Calculated properties

Within r²SCAN, the (100) zinc metaborate surface (I-4) is found to have a surface energy of 1.31 J/m².
the (100) Mg23GeN16 surface (P1) was studied in r²SCAN, where its surface energy equals 1.30 J/m².
The (10-11) surface of Lu5Si3C (P63/mcm) was studied in r²SCAN, where its surface energy equals 1.36 J/m².
the (151) Pd3Au6Sn surface (Cmmm) was studied in r2SCAN+rVV10, where its surface energy equals 1.33 J/m².